Computed values

Formula & Symmetry & System & Theory & Result \\
\hline
CaAg2SiSe4 & I222 & (100) surface, 7.0 Å film & r²SCAN+D3(BJ) & E_vac − E_CBM 4.0 eV \\
CaBiO2I(110) slab & Cmcm & 10.5 Å film & HSE & mean nearest-neighbour distance 2.400 Å; distance between the top and bottom atomic planes of the slab 9.476 Å; smallest interatomic separation 2.137 Å \\
SrRh2P2 & P3221 & Ir-for-Rh substitution (site 2 of 2), 1 in 12 & GGA-PBEsol & ΔE_sub 0.2 eV \\
NiRh2S4 & I41/amd & Bi-for-Ni substitution, 1 in 4 & HSE & average DOS within approximately ±0.4 eV of the Fermi level 0.306 states/eV per atom \\